Calculated properties

Within r2SCAN+rVV10, Mo2NbTe6 in C2/m is found to have a Te 5p PDOS per atom integrated over occupied states of 4.1 and a normalized first moment of the occupied Te 5p projected density of states about E_F of -3.36 eV.

Sn3Br5F in C2/m was studied in r2SCAN+rVV10, where its Sn 5s PDOS per atom integrated over occupied states equals 1.9, its occupied Sn 5s band centre relative to the VBM equals -5.11 eV, its Sn 5p PDOS per atom integrated over occupied states equals 1.1, its occupied Sn 5p band centre relative to the VBM equals -3.42 eV, its Br 4p PDOS per atom integrated over occupied states equals 5.4 and its occupied Br 4p band centre relative to the VBM equals -2.42 eV.

Pb2Sb2S5 in Pnma was studied in r2SCAN+rVV10, where its Pb 6s PDOS per atom integrated over occupied states equals 1.9, its occupied Pb 6s band centre relative to the VBM equals -6.78 eV, its Pb 6p PDOS per atom integrated over occupied states equals 1.5, its Sb 5s PDOS per atom integrated over occupied states equals 1.8, its occupied Sb 5s band centre relative to the VBM equals -8.27 eV and its Sb 5p PDOS per atom integrated over occupied states equals 2.4.

AuNb3Ti6 in P2_1/m was studied in r2SCAN meta-GGA, where its Ti 3d PDOS per atom integrated over occupied states equals 2.9, its normalized first moment of the occupied Ti 3d projected density of states about E_F equals -1.25 eV, its Nb 4d PDOS per atom integrated over occupied states equals 4.5, its normalized first moment of the occupied Nb 4d projected density of states about E_F equals -1.54 eV, its Au 5d PDOS per atom integrated over occupied states equals 9.5 and its normalized first moment of the occupied Au 5d projected density of states about E_F equals -5.42 eV.

La2GeS5 in Pbam was studied in r2SCAN meta-GGA, where its La 5d PDOS per atom integrated over occupied states equals 1.8, its La 4f PDOS per atom integrated over occupied states equals 0.2, its normalized first moment of the occupied La 4f projected density of states about E_F equals -2.09 eV, its Ge 4s PDOS per atom integrated over occupied states equals 1.3, its normalized first moment of the occupied Ge 4s projected density of states about E_F equals -9.15 eV and its Ge 4p PDOS per atom integrated over occupied states equals 2.1.

C10H8ClCuN2S in P-1 was studied in r2SCAN+rVV10, where its C 2p PDOS per atom integrated over occupied states equals 2.5, its occupied C 2p band centre relative to the VBM equals -6.29 eV, its S 3p PDOS per atom integrated over occupied states equals 4.4, its occupied S 3p band centre relative to the VBM equals -3.15 eV, its Cl 3p PDOS per atom integrated over occupied states equals 5.7 and its occupied Cl 3p band centre relative to the VBM equals -3.26 eV.

ScNi6Sn6 in P6/mmm was studied in r2SCAN meta-GGA, where its Sc 3d PDOS per atom integrated over occupied states equals 2.0, its normalized first moment of the occupied Sc 3d projected density of states about E_F equals -2.21 eV, its Ni 3d PDOS per atom integrated over occupied states equals 9.0, its normalized first moment of the occupied Ni 3d projected density of states about E_F equals -1.96 eV, its Sn 5s PDOS per atom integrated over occupied states equals 1.4 and its normalized first moment of the occupied Sn 5s projected density of states about E_F equals -8.01 eV.

Y2Co3NiGe4 in P-4m2 was studied in r2SCAN meta-GGA, where its Y 4d PDOS per atom integrated over occupied states equals 2.1, its normalized first moment of the occupied Y 4d projected density of states about E_F equals -2.80 eV, its Co 3d PDOS per atom integrated over occupied states equals 8.0, its normalized first moment of the occupied Co 3d projected density of states about E_F equals -1.65 eV, its Ni 3d PDOS per atom integrated over occupied states equals 8.9 and its normalized first moment of the occupied Ni 3d projected density of states about E_F equals -2.05 eV.

Within r2SCAN meta-GGA, Sn2PdBaGe in I4mm is found to have a Ba 5p PDOS per atom integrated over occupied states of 6.0, a normalized first moment of the occupied Ba 5p projected density of states about E_F of -13.75 eV, a Pd 4d PDOS per atom integrated over occupied states of 9.4, a normalized first moment of the occupied Pd 4d projected density of states about E_F of -3.47 eV, a Sn 5s PDOS per atom integrated over occupied states of 1.6 and a normalized first moment of the occupied Sn 5s projected density of states about E_F of -7.06 eV.

2H-PbI2 in P-3m1 was studied in r2SCAN+rVV10, where its Pb 6s PDOS per atom integrated over occupied states equals 2.0, its occupied Pb 6s band centre relative to the VBM equals -6.91 eV, its Pb 6p PDOS per atom integrated over occupied states equals 1.6, its I 5p PDOS per atom integrated over occupied states equals 5.3 and its occupied I 5p band centre relative to the VBM equals -1.55 eV.

Ga9Ag2Mg3 in Immm was studied in r2SCAN meta-GGA, where its Ag 4d PDOS per atom integrated over occupied states equals 9.7, its normalized first moment of the occupied Ag 4d projected density of states about E_F equals -5.95 eV, its Ga 4s PDOS per atom integrated over occupied states equals 1.2, its normalized first moment of the occupied Ga 4s projected density of states about E_F equals -6.75 eV, its Ga 4p PDOS per atom integrated over occupied states equals 2.5 and its normalized first moment of the occupied Ga 4p projected density of states about E_F equals -3.90 eV.

CmTiO4 in P2/c was studied in r2SCAN meta-GGA, where its O 2p PDOS per atom integrated over occupied states equals 4.8 and its normalized first moment of the occupied O 2p projected density of states about E_F equals -2.54 eV.

Within r2SCAN+rVV10, CuY6Te5 in C2/m is found to have a Te 5p PDOS per atom integrated over occupied states of 4.6 and a normalized first moment of the occupied Te 5p projected density of states about E_F of -4.17 eV.

Zr3ScF15 in R-3c was studied in r2SCAN meta-GGA, where its Sc 3d PDOS per atom integrated over occupied states equals 1.0, its occupied Sc 3d band centre relative to the VBM equals -2.11 eV, its Zr 4d PDOS per atom integrated over occupied states equals 1.4, its occupied Zr 4d band centre relative to the VBM equals -3.26 eV, its F 2p PDOS per atom integrated over occupied states equals 5.5 and its occupied F 2p band centre relative to the VBM equals -1.71 eV.

Within r2SCAN+rVV10, SrLiSb in Pnma is found to have a Sb 5s PDOS per atom integrated over occupied states of 1.7, an occupied Sb 5s band centre relative to the VBM of -8.61 eV, a Sb 5p PDOS per atom integrated over occupied states of 4.9 and an occupied Sb 5p band centre relative to the VBM of -1.75 eV.

Within r2SCAN meta-GGA, Zn3AuMg2 in Fmmm is found to have an Au 5d PDOS per atom integrated over occupied states of 9.8, a normalized first moment of the occupied Au 5d projected density of states about E_F of -5.19 eV, a Zn 3d PDOS per atom integrated over occupied states of 10 and a normalized first moment of the occupied Zn 3d projected density of states about E_F of -7.73 eV.

SrBi2O4 in R-3m was studied in r2SCAN+rVV10, where its Bi 6s PDOS per atom integrated over occupied states equals 1.6, its occupied Bi 6s band centre relative to the VBM equals -8.26 eV, its Bi 6p PDOS per atom integrated over occupied states equals 1.5, its occupied Bi 6p band centre relative to the VBM equals -3.15 eV, its O 2p PDOS per atom integrated over occupied states equals 5.0 and its occupied O 2p band centre relative to the VBM equals -2.02 eV.

Rb2AgHgCl6 in P21/c was studied in r2SCAN+rVV10, where its Rb 4p PDOS per atom integrated over occupied states equals 6.0, its occupied Rb 4p band centre relative to the VBM equals -9.49 eV, its Ag 4d PDOS per atom integrated over occupied states equals 9.5, its occupied Ag 4d band centre relative to the VBM equals -3.39 eV, its Hg 5d PDOS per atom integrated over occupied states equals 9.9 and its occupied Hg 5d band centre relative to the VBM equals -6.19 eV.

Ni3Sr4C5 in C2/m was studied in r2SCAN meta-GGA, where its Ni 3d PDOS per atom integrated over occupied states equals 8.8, its normalized first moment of the occupied Ni 3d projected density of states about E_F equals -2.06 eV, its C 2p PDOS per atom integrated over occupied states equals 3.5 and its normalized first moment of the occupied C 2p projected density of states about E_F equals -4.74 eV.

Within r2SCAN meta-GGA, Sc2PdB6 in Pbam is found to have a Sc 3d PDOS per atom integrated over occupied states of 1.8, a normalized first moment of the occupied Sc 3d projected density of states about E_F of -3.21 eV, a Pd 4d PDOS per atom integrated over occupied states of 8.8, a normalized first moment of the occupied Pd 4d projected density of states about E_F of -4.96 eV, a B 2p PDOS per atom integrated over occupied states of 2.6 and a normalized first moment of the occupied B 2p projected density of states about E_F of -4.66 eV.

UK4S5 in I4 was studied in r2SCAN+rVV10, where its K 3p PDOS per atom integrated over occupied states equals 6.0, its occupied K 3p band centre relative to the VBM equals -12.68 eV, its U 6d PDOS per atom integrated over occupied states equals 2.9, its U 5f PDOS per atom integrated over occupied states equals 2.7, its occupied U 5f band centre relative to the VBM equals -1.04 eV and its S 3p PDOS per atom integrated over occupied states equals 4.7.

Within r2SCAN meta-GGA, CoUP2 in P4/nmm is found to have a U 6d PDOS per atom integrated over occupied states of 2.8, a U 5f PDOS per atom integrated over occupied states of 3.0, a normalized first moment of the occupied U 5f projected density of states about E_F of -0.56 eV, a Co 3d PDOS per atom integrated over occupied states of 7.9, a normalized first moment of the occupied Co 3d projected density of states about E_F of -2.25 eV and a P 3p PDOS per atom integrated over occupied states of 3.4.

Within r2SCAN meta-GGA, Sn4Cu3U3 in I-43d is found to have a U 6d PDOS per atom integrated over occupied states of 2.9, a normalized first moment of the occupied U 6d projected density of states about E_F of -2.61 eV, a U 5f PDOS per atom integrated over occupied states of 2.9, a normalized first moment of the occupied U 5f projected density of states about E_F of -0.59 eV, a Cu 3d PDOS per atom integrated over occupied states of 9.6 and a normalized first moment of the occupied Cu 3d projected density of states about E_F of -3.54 eV.

Within r2SCAN meta-GGA, TlAl3(BO3)4 in R32 is found to have a Tl 6s PDOS per atom integrated over occupied states of 0.8, an occupied Tl 6s band centre relative to the VBM of -5.59 eV, a Tl 6p PDOS per atom integrated over occupied states of 0.7, an occupied Tl 6p band centre relative to the VBM of -3.48 eV, an Al 3p PDOS per atom integrated over occupied states of 0.7 and an occupied Al 3p band centre relative to the VBM of -4.53 eV.

Na2Mg2S3O12 in C2/c was studied in r2SCAN meta-GGA, where its S 3p PDOS per atom integrated over occupied states equals 1.2, its occupied S 3p band centre relative to the VBM equals -6.22 eV, its O 2p PDOS per atom integrated over occupied states equals 5.0 and its occupied O 2p band centre relative to the VBM equals -2.91 eV.

Ag2Sr2SeSF2 in P4mm was studied in r2SCAN meta-GGA, where its Ag 4d PDOS per atom integrated over occupied states equals 9.9, its occupied Ag 4d band centre relative to the VBM equals -3.55 eV, its Se 4p PDOS per atom integrated over occupied states equals 5.1, its occupied Se 4p band centre relative to the VBM equals -2.08 eV, its S 3p PDOS per atom integrated over occupied states equals 5.2 and its occupied S 3p band centre relative to the VBM equals -2.34 eV.

AlCu2PtSc4 in R-3m was studied in r2SCAN meta-GGA, where its Al 3p PDOS per atom integrated over occupied states equals 2.8 and its normalized first moment of the occupied Al 3p projected density of states about E_F equals -2.28 eV.

C7H7LaN2O8 in P-1 was studied in r2SCAN+rVV10, where its O 2p PDOS per atom integrated over occupied states equals 4.7, its occupied O 2p band centre relative to the VBM equals -3.05 eV, its N 2p PDOS per atom integrated over occupied states equals 3.5, its occupied N 2p band centre relative to the VBM equals -3.97 eV, its H 1s PDOS per atom integrated over occupied states equals 0.5 and its occupied H 1s band centre relative to the VBM equals -6.08 eV.

Within r2SCAN+rVV10, C16H15BrN2O in P-1 is found to have a N 2p PDOS per atom integrated over occupied states of 3.6, an occupied N 2p band centre relative to the VBM of -5.63 eV, a Br 4p PDOS per atom integrated over occupied states of 5.0 and an occupied Br 4p band centre relative to the VBM of -2.97 eV.

Within r2SCAN meta-GGA, Zn3Pt12V in P4/mmm is found to have a V 3d PDOS per atom integrated over occupied states of 3.8, a normalized first moment of the occupied V 3d projected density of states about E_F of -2.35 eV, a Pt 5d PDOS per atom integrated over occupied states of 9.0, a normalized first moment of the occupied Pt 5d projected density of states about E_F of -3.49 eV, a Zn 3d PDOS per atom integrated over occupied states of 10 and a normalized first moment of the occupied Zn 3d projected density of states about E_F of -7.08 eV.

Al4PtRhY2 in Amm2 was studied in r2SCAN meta-GGA, where its Al 3p PDOS per atom integrated over occupied states equals 2.2 and its normalized first moment of the occupied Al 3p projected density of states about E_F equals -2.92 eV.

Within r2SCAN+U, Li4AgCrCl8 in Cmmm is found to have an Ag 4d PDOS per atom integrated over occupied states of 9.9, an occupied Ag 4d band centre relative to the VBM of -1.73 eV, a Cr 3d PDOS per atom integrated over occupied states of 4.5, an occupied Cr 3d band centre relative to the VBM of -3.12 eV, a Cl 3p PDOS per atom integrated over occupied states of 5.6 and an occupied Cl 3p band centre relative to the VBM of -2.98 eV.